First-principles data

Q: What does r2SCAN give for Tl2HSeBr (P21/m)?
A: The orientationally averaged effective hole mass (harmonic average) is 0.866 m0 and the largest normal-mode wavenumber at the simulation cell's Brillouin-zone center is 2342 1/cm.

Q: What does PBEsol give for Rb2LaBiTe3S (Pm)?
A: The orientationally averaged effective hole mass (harmonic average) is 0.750 m0, the Hill shear modulus is 15.18 GPa, the E_VRH is 38.58 GPa, the largest normal-mode wavenumber at the simulation cell's Brillouin-zone center is 203.7 1/cm, the formation energy referenced to the P2/m phases of Rb2LaBiTe4 and Rb2LaBiS4 is 7.786 meV/atom and the Voigt-Reuss-Hill Poisson ratio ν_VRH is 0.271.

Q: What does vdW-DF3-opt1 give for Zn2F3I (Cm)?
A: The orientationally averaged effective hole mass (harmonic average) is 1.044 m0.

Q: What does PBEsol give for Mg2AlGa3O8 (Cm) (remark: doubtful)?
A: The orientationally averaged effective hole mass (harmonic average) is 1.648 m0.